Calculated properties

AlTiNS2 (Pm, no. 6) by r2SCAN+rVV10 => calculated band gap 0.00 eV
ZrSe2 (zirconium selenide) (R-3m, no. 166) by r2SCAN+rVV10 => calculated band gap 0.55 eV [measured: ZrSe2 (P-3m1): optical gap 1.2 eV (nominal composition, actually Se-deficient, optical measurements)]
Mo3B4O15 (Pm, no. 6) by HSE06 => calculated band gap 3.61 eV
Mn(O2)(OH)2·4H2O (C2/c, no. 15) by HSE06+D3 => calculated band gap 3.04 eV
Fe3IrO6 (iron iridium oxide) (Ia-3, no. 206) by HSE06 => calculated band gap 1.97 eV
WRu (Pnma), no spin by r2SCAN => calculated band gap 0.00 eV [measured: WRu (phase not stated): band gap 0 eV (a metal, no gap)]
Li2HgTe2 (lithium mercury telluride) (I-42d, no. 122) by HSE06 => calculated band gap 1.71 eV
NiFeAl2S5 (nickel iron aluminum sulfide) (Cm, no. 8) by r2SCAN+rVV10 => calculated band gap 0.11 eV
ThSe2 (thorium selenide) (P-62m, no. 189) by r2SCAN => calculated band gap 0.44 eV
VCrAl intermetallic (P3m1, no. 156) by r2SCAN => calculated band gap 0.00 eV
Hf2Mn3Si (hafnium manganese silicide) (R-3m, no. 166) by r2SCAN => calculated band gap 0.00 eV
B6As (R-3m) by HSE06 => calculated band gap 3.40 eV [measured: band gap 3.47 eV]
Na4CdO3 (sodium cadmium oxide) (Cc, no. 9) by HSE06 => calculated band gap 2.38 eV
ZnRh2SiS6 (C2/m, no. 12) by r2SCAN+rVV10 => calculated band gap 1.04 eV
MgBeB4C4 (Cm, no. 8) by HSE06 => calculated band gap 1.11 eV
ScIn4N5 (scandium indium nitride) (Cmc21, no. 36) by r2SCAN => calculated band gap 0.69 eV
Hf3ReOs3Ir9 intermetallic (Fm-3m, no. 225) by HSE06 => calculated band gap 0.00 eV
PdSn intermetallic (P63/mmc, no. 194) by r2SCAN => calculated band gap 0.00 eV [measured: PdSn (B31, Pnma): band gap 0 eV (a metal, no gap)]
CsSrFe3O6 (cesium strontium iron oxide) (P21, no. 4) by HSE06 => calculated band gap 4.21 eV
MoIrAl3 intermetallic (P-3m1, no. 164) by r2SCAN => calculated band gap 0.00 eV
Cd3P2 (cadmium phosphide) (R-3, no. 148) by r2SCAN => calculated band gap 0.09 eV [measured: Cd3P2 (tetragonal, P42/nmc): band gap 0.55 eV (low (cryogenic) temperature)]
Li3AlN2 (lithium aluminum nitride) (Ia-3, no. 206) by HSE06 => calculated band gap 4.15 eV [measured: band gap 4.4 eV (cubic)]
RbK2LiGe3Si (Pmn21, no. 31) by HSE06 => calculated band gap 1.74 eV
Y2In3N5 (yttrium indium nitride) (Cmc21, no. 36) by r2SCAN => calculated band gap 1.11 eV
VSe (vanadium selenide) (R-3m, no. 166) by HSE06 => calculated band gap 2.35 eV
AlBO3 (C2/m, no. 12) by HSE06 => calculated band gap 8.31 eV
CaHfS3 (Pnma) by r2SCANh => calculated band gap 2.38 eV
Co2NiAl4 intermetallic (P4/mmm, no. 123) by r2SCAN => calculated band gap 0.00 eV
Ca2Fe3RhAs4 (P42/mcm) by r2SCAN => calculated band gap 0.00 eV
orthorhombic LaYO3 (Pnma) by HSE06 => calculated band gap 6.31 eV
ThAgSbO (P4/nmm, no. 129) by r2SCAN (remark: without spin-orbit coupling) => calculated band gap 0.00 eV
BaY2Te4 (barium yttrium telluride) (Pnma, no. 62), start: r²SCAN by GW (G0W0@r2SCAN) => calculated band gap 1.97 eV